Computed values

When an In atom (with a share of the trapped electrons; neighbours O at 2.10, 2.17 and 2.24 Å; nearest metal In at 2.78 Å; 3.39 Å from the defect) at an O vacancy holding one H (charge -1; as H on metal; the missing O was bonded to 3 In; nearest metals In at 1.9 Å, In at 2.0 Å, In at 3.4 Å, In at 3.5 Å and Zn at 3.5 Å) in amorphous InZnO_x (In/Zn = 5/1) is calculated with r²SCAN (remark: not checked against measurements; a learned potential made the glass; it may ionize in a larger cell; metals trap two of the electrons, and in HSE06 such forms are almost never as stable as charge +1; without the cell's charged background, about 0.2 eV higher per unit of positive charge; with the core hole its sign may differ), the In 1s binding energy shift in the initial-state approximation, relative to the In mean in the pristine film is 0.38 eV and the In 1s binding energy shift in the initial-state approximation, relative to the same atom without the defect is 0.16 eV.
When an In atom (bonded to 5 O; to 6 O without the defect; 3.73 Å from the defect) at an O vacancy (charge +2; the missing O was bonded to 2 In and 1 Ga; nearest metals Ga at 2.0 Å, In at 2.3 Å, In at 2.6 Å, Ga at 2.9 Å and Ga at 3.7 Å) in amorphous InGaO_x (In/Ga = 2/1) is calculated with r²SCAN (remark: not checked against measurements; a learned potential made the glass; without the cell's charged background, about 0.2 eV higher per unit of positive charge; with the core hole its sign may differ), the In 1s binding energy shift in the initial-state approximation, relative to the In mean in the pristine film is 0.40 eV and the In 1s binding energy shift in the initial-state approximation, relative to the same atom without the defect is 0.34 eV.
We ran r²SCAN on an In atom (bonded to 5 O; 2.63 Å from the defect) at interstitial H (charge -1; as a hydroxyl; nearest metals Ga at 2.3 Å, Zn at 2.4 Å, Zn at 2.5 Å, Zn at 2.6 Å and In at 2.6 Å) in amorphous InGaZnO4 cooled from the melt at 3 K/ps (remark: not checked against measurements; a learned potential made the glass; it may ionize in a larger cell; metals trap two of the electrons, and in HSE06 such forms are almost never as stable as charge +1; without the cell's charged background, about 0.2 eV higher per unit of positive charge; with the core hole its sign may differ) and found that its In 1s binding energy shift in the initial-state approximation, relative to the In mean in the pristine film is -0.08 eV and its In 1s binding energy shift in the initial-state approximation, relative to the same atom without the defect is 0.13 eV.
We ran r²SCAN on an In atom (bonded to 5 O; 3.19 Å from the defect) at an O vacancy (charge +2; the missing O was bonded to 2 In and 1 Ga; nearest metals Ga at 2.1 Å, In at 2.2 Å, In at 2.3 Å, In at 3.2 Å and Zn at 3.3 Å) in a-InGaZnO (In:Ga:Zn = 3:1:1) (remark: not checked against measurements; a learned potential made the glass; includes a lasting rearrangement of the glass; without the cell's charged background, about 0.2 eV higher per unit of positive charge; with the core hole its sign may differ) and found that its In 1s binding energy shift in the initial-state approximation, relative to the In mean in the pristine film is -0.14 eV and its In 1s binding energy shift in the initial-state approximation, relative to the same atom without the defect is -0.21 eV.
When an In atom (with a share of the trapped electrons; neighbours O at 2.05, 2.12 and 2.35 Å; nearest metal In at 2.77 Å; 2.67 Å from the defect) at interstitial H (charge -1; as a hydroxyl; nearest metals Zn at 2.4 Å, Zn at 2.5 Å, In at 2.7 Å, In at 2.8 Å and In at 3.0 Å) in amorphous InZnO_x (In/Zn = 2/1) is calculated with r²SCAN (remark: not checked against measurements; a learned potential made the glass; metals trap two of the electrons, and in HSE06 such forms are almost never as stable as charge +1; includes a lasting rearrangement of the glass; without the cell's charged background, about 0.2 eV higher per unit of positive charge; with the core hole its sign may differ), the In 1s binding energy shift in the initial-state approximation, relative to the In mean in the pristine film is 0.54 eV and the In 1s binding energy shift in the initial-state approximation, relative to the same atom without the defect is 0.20 eV.
When an In atom (bonded to 6 O; 3.96 Å from the defect) at an O vacancy holding one H (charge +1; as H on metal; the missing O was bonded to 3 In and 1 Ga; nearest metals In at 2.1 Å, Ga at 2.2 Å, In at 2.2 Å, In at 2.5 Å and In at 3.4 Å) in amorphous In-Ga oxide (In:Ga = 3:1) is calculated with r²SCAN (remark: not checked against measurements; a learned potential made the glass; without the cell's charged background, about 0.2 eV higher per unit of positive charge; with the core hole its sign may differ), the In 1s binding energy shift in the initial-state approximation, relative to the In mean in the pristine film is -0.06 eV and the In 1s binding energy shift in the initial-state approximation, relative to the same atom without the defect is 0.11 eV.
We ran r²SCAN on an In atom (bonded to 6 O; 3.96 Å from the defect) at an O vacancy holding one H (charge -1; as H on metal; the missing O was bonded to 1 Ga and 2 Zn; nearest metals Zn at 1.4 Å, Ga at 1.8 Å, Zn at 2.0 Å, Zn at 3.4 Å and In at 3.6 Å) in amorphous In-Ga-Zn oxide (In:Ga:Zn = 1:1:4) (remark: not checked against measurements; a learned potential made the glass; it may ionize in a larger cell; metals trap two of the electrons, and in HSE06 such forms are almost never as stable as charge +1; without the cell's charged background, about 0.2 eV higher per unit of positive charge; with the core hole its sign may differ) and found that its In 1s binding energy shift in the initial-state approximation, relative to the In mean in the pristine film is 0.24 eV and its In 1s binding energy shift in the initial-state approximation, relative to the same atom without the defect is -0.07 eV.
We ran r²SCAN on an In atom (bonded to 5 O; 2.84 Å from the defect) at an O vacancy holding one H (charge +1; as H on metal; the missing O was bonded to 3 In and 1 Zn; nearest metals Zn at 1.9 Å, In at 2.1 Å, In at 2.2 Å, In at 2.8 Å and Zn at 3.0 Å) in a-InGaZnO (In:Ga:Zn = 5:1:3) (remark: not checked against measurements; a learned potential made the glass; without the cell's charged background, about 0.2 eV higher per unit of positive charge; with the core hole its sign may differ) and found that its In 1s binding energy shift in the initial-state approximation, relative to the In mean in the pristine film is 0.28 eV and its In 1s binding energy shift in the initial-state approximation, relative to the same atom without the defect is 0.21 eV.
We ran r²SCAN on an In atom (with a share of the trapped electrons; neighbours O at 2.10, 2.17, 2.24, 2.37 and 2.49 Å; nearest metal In at 3.07 Å; 1.82 Å from the defect) at an O vacancy with one H 2.2 Å away (charge -1; as H on metal; the missing O was bonded to 2 In and 1 Zn; the metals nearest to the vacant site are In at 1.6 Å, In at 1.8 Å, Zn at 2.3 Å, In at 3.2 Å and In at 3.3 Å) in amorphous In-Zn oxide (In:Zn = 1:1) (remark: not checked against measurements; a learned potential made the glass; the structure isn't a minimum in HSE06; it may ionize in a larger cell; metals trap two of the electrons, and in HSE06 such forms are almost never as stable as charge +1; without the cell's charged background, about 0.2 eV higher per unit of positive charge; with the core hole its sign may differ) and found that its In 1s binding energy shift in the initial-state approximation, relative to the In mean in the pristine film is 0.42 eV and its In 1s binding energy shift in the initial-state approximation, relative to the same atom without the defect is 0.41 eV.
We ran r²SCAN on an In atom (bonded to 5 O and 1 H; to 6 O without the defect; 1.87 Å from the defect) at interstitial H (charge -1; as H on metal; nearest metals Ga at 1.8 Å, In at 1.9 Å, Ga at 2.2 Å, Ga at 3.2 Å and Ga at 3.3 Å) in a-InGaZnO (In:Ga:Zn = 1:4:1) (remark: not checked against measurements; a learned potential made the glass; usually not the lowest form at this charge; includes a lasting rearrangement of the glass; without the cell's charged background, about 0.2 eV higher per unit of positive charge; with the core hole its sign may differ) and found that its In 1s binding energy shift in the initial-state approximation, relative to the In mean in the pristine film is -0.09 eV and its In 1s binding energy shift in the initial-state approximation, relative to the same atom without the defect is 0.11 eV.
We ran r²SCAN on an In atom (neighbours O at 2.01, 2.07, 2.07, 2.24 and 2.44 Å; nearest metal Ga at 3.05 Å; 2.74 Å from the defect) at interstitial H (charge +1; as a hydroxyl; nearest metals Zn at 2.5 Å, Ga at 2.6 Å, In at 2.6 Å, In at 2.7 Å and In at 2.7 Å) in amorphous In-Ga-Zn oxide (In:Ga:Zn = 2:3:1) (remark: not checked against measurements; a learned potential made the glass; without the cell's charged background, about 0.2 eV higher per unit of positive charge; with the core hole its sign may differ) and found that its In 1s binding energy shift in the initial-state approximation, relative to the In mean in the pristine film is 0.18 eV and its In 1s binding energy shift in the initial-state approximation, relative to the same atom without the defect is 0.45 eV.
When an In atom (bonded to 6 O; 3.89 Å from the defect) at an O vacancy (charge +2; the missing O was bonded to 1 Ga and 3 Zn; nearest metals Zn at 2.4 Å, Zn at 2.5 Å, Zn at 2.6 Å, Ga at 2.7 Å and In at 3.1 Å) in a-InGaZnO (In:Ga:Zn = 3:2:1) is calculated with r²SCAN (remark: not checked against measurements; a learned potential made the glass; without the cell's charged background, about 0.2 eV higher per unit of positive charge; with the core hole its sign may differ), the In 1s binding energy shift in the initial-state approximation, relative to the In mean in the pristine film is 0.02 eV and the In 1s binding energy shift in the initial-state approximation, relative to the same atom without the defect is 0.00 eV.
When an In atom (with a share of the trapped electrons; neighbours O at 2.08, 2.08, 2.19 and 2.25 Å; nearest metal In at 2.88 Å; 1.7 Å from the defect) at an O vacancy (charge 0; the missing O was bonded to 4 In; nearest metals In at 1.7 Å, In at 2.2 Å, In at 2.3 Å, In at 2.6 Å and In at 3.8 Å) in glassy In2O3 is calculated with r²SCAN (remark: not checked against measurements; a learned potential made the glass; it may ionize in a larger cell; includes a lasting rearrangement of the glass; with the core hole its sign may differ), the In 1s binding energy shift in the initial-state approximation, relative to the In mean in the pristine film is 0.24 eV and the In 1s binding energy shift in the initial-state approximation, relative to the same atom without the defect is 0.53 eV.
We ran r²SCAN on an In atom (bonded to 6 O; 3.69 Å from the defect) at an O vacancy holding two H (charge 0; as two H on metals; the missing O was bonded to 3 In and 1 Zn; nearest metals In at 2.0 Å, In at 2.1 Å, Zn at 2.5 Å, In at 2.6 Å and Zn at 3.2 Å) in amorphous In-Ga-Zn oxide (In:Ga:Zn = 2:1:3) (remark: not checked against measurements; a learned potential made the glass; with the core hole its sign may differ) and found that its In 1s binding energy shift in the initial-state approximation, relative to the In mean in the pristine film is -0.01 eV and its In 1s binding energy shift in the initial-state approximation, relative to the same atom without the defect is 0.03 eV.
When an In atom (bonded to 5 O; 3.99 Å from the defect) at interstitial H (charge -1; as H on metal; nearest metals Ga at 1.5 Å, In at 2.0 Å, In at 2.8 Å, Ga at 3.1 Å and In at 3.5 Å) in amorphous InGaO_x (In/Ga = 1/1) is calculated with r²SCAN (remark: not checked against measurements; a learned potential made the glass; usually not the lowest form at this charge; without the cell's charged background, about 0.2 eV higher per unit of positive charge; with the core hole its sign may differ), the In 1s binding energy shift in the initial-state approximation, relative to the In mean in the pristine film is 0.04 eV and the In 1s binding energy shift in the initial-state approximation, relative to the same atom without the defect is 0.03 eV.
When an In atom (bonded to 6 O; 2.69 Å from the defect) at an O vacancy (charge +2; the missing O was bonded to 4 In; nearest metals In at 2.2 Å, In at 2.4 Å, In at 2.7 Å, In at 2.8 Å and In at 3.5 Å) in a-InGaZnO (In:Ga:Zn = 10:1:1) is calculated with r²SCAN (remark: not checked against measurements; a learned potential made the glass; without the cell's charged background, about 0.2 eV higher per unit of positive charge; with the core hole its sign may differ), the In 1s binding energy shift in the initial-state approximation, relative to the In mean in the pristine film is -0.11 eV and the In 1s binding energy shift in the initial-state approximation, relative to the same atom without the defect is 0.33 eV.
When an In atom (bonded to 5 O; 3.51 Å from the defect) at an O vacancy (charge 0; the missing O was bonded to 4 Zn; nearest metals Zn at 1.2 Å, Zn at 1.5 Å, Zn at 2.6 Å, Zn at 3.0 Å and Zn at 3.0 Å) in amorphous InZnO_x (In/Zn = 1/3) is calculated with r²SCAN (remark: not checked against measurements; a learned potential made the glass; it may ionize in a larger cell; includes a lasting rearrangement of the glass; with the core hole its sign may differ), the In 1s binding energy shift in the initial-state approximation, relative to the In mean in the pristine film is 0.06 eV and the In 1s binding energy shift in the initial-state approximation, relative to the same atom without the defect is -0.06 eV.
We ran r²SCAN on an In atom (bonded to 5 O and 1 H; to 6 O without the defect; 1.97 Å from the defect) at an O vacancy holding one H (charge +1; as H on metal; the missing O was bonded to 3 In and 1 Ga; nearest metals Ga at 1.9 Å, In at 2.2 Å, In at 2.3 Å, In at 2.7 Å and Zn at 3.0 Å) in amorphous In-Ga-Zn oxide (In:Ga:Zn = 3:1:2) (remark: not checked against measurements; a learned potential made the glass; without the cell's charged background, about 0.2 eV higher per unit of positive charge; with the core hole its sign may differ) and found that its In 1s binding energy shift in the initial-state approximation, relative to the In mean in the pristine film is 0.10 eV and its In 1s binding energy shift in the initial-state approximation, relative to the same atom without the defect is 0.31 eV.
We ran r²SCAN on an In atom (bonded to 6 O; 3.71 Å from the defect) at an O vacancy with two H 4.1 and 4.2 Å away (charge 0; as two H on metals; the missing O was bonded to 4 In; the metals nearest to the vacant site are In at 2.3 Å, In at 2.6 Å, In at 2.6 Å, In at 2.8 Å and Zn at 3.0 Å) in amorphous InZnO_x (In/Zn = 1/2) (remark: not checked against measurements; a learned potential made the glass; with the core hole its sign may differ) and found that its In 1s binding energy shift in the initial-state approximation, relative to the In mean in the pristine film is 0.05 eV and its In 1s binding energy shift in the initial-state approximation, relative to the same atom without the defect is -0.08 eV.
When an In atom (bonded to 6 O; 2.59 Å from the defect) at interstitial H (charge -1; as a hydroxyl; nearest metals In at 2.6 Å, In at 2.6 Å, In at 2.6 Å, Ga at 2.7 Å and Zn at 2.9 Å) in a-InGaZnO (In:Ga:Zn = 5:1:6) is calculated with r²SCAN (remark: not checked against measurements; a learned potential made the glass; it may ionize in a larger cell; metals trap two of the electrons, and in HSE06 such forms are almost never as stable as charge +1; includes a lasting rearrangement of the glass; without the cell's charged background, about 0.2 eV higher per unit of positive charge; with the core hole its sign may differ), the In 1s binding energy shift in the initial-state approximation, relative to the In mean in the pristine film is 0.05 eV and the In 1s binding energy shift in the initial-state approximation, relative to the same atom without the defect is 0.02 eV.
When an In atom (bonded to 5 O; to 6 O without the defect; 2.38 Å from the defect) at an O vacancy (charge 0; the missing O was bonded to 2 In, 1 Ga and 1 Zn; nearest metals Zn at 1.7 Å, Ga at 1.7 Å, In at 2.4 Å, In at 2.4 Å and Ga at 3.3 Å) in a-InGaZnO (In:Ga:Zn = 4:1:1) is calculated with r²SCAN (remark: not checked against measurements; a learned potential made the glass; with the core hole its sign may differ), the In 1s binding energy shift in the initial-state approximation, relative to the In mean in the pristine film is 0.44 eV and the In 1s binding energy shift in the initial-state approximation, relative to the same atom without the defect is 0.38 eV.
When an In atom (bonded to 5 O; 3.80 Å from the defect) at an O vacancy holding one H (charge -1; as H on metal; the missing O was bonded to 2 In and 1 Ga; nearest metals In at 2.0 Å, In at 2.1 Å, Ga at 2.1 Å, Zn at 2.7 Å and Zn at 3.2 Å) in a-InGaZnO (In:Ga:Zn = 2:1:1) is calculated with r²SCAN (remark: not checked against measurements; a learned potential made the glass; it may ionize in a larger cell; metals trap two of the electrons, and in HSE06 such forms are almost never as stable as charge +1; without the cell's charged background, about 0.2 eV higher per unit of positive charge; with the core hole its sign may differ), the In 1s binding energy shift in the initial-state approximation, relative to the In mean in the pristine film is 0.36 eV and the In 1s binding energy shift in the initial-state approximation, relative to the same atom without the defect is 0.26 eV.
We ran r²SCAN on an In atom (bonded to 6 O; 3.10 Å from the defect) at interstitial H (charge -1; as H on metal; nearest metals In at 1.8 Å, Ga at 2.3 Å, Ga at 2.5 Å, In at 3.0 Å and In at 3.1 Å) in amorphous In-Ga oxide (In:Ga = 1:2) (remark: not checked against measurements; a learned potential made the glass; usually not the lowest form at this charge; without the cell's charged background, about 0.2 eV higher per unit of positive charge; with the core hole its sign may differ) and found that its In 1s binding energy shift in the initial-state approximation, relative to the In mean in the pristine film is -0.19 eV and its In 1s binding energy shift in the initial-state approximation, relative to the same atom without the defect is 0.01 eV.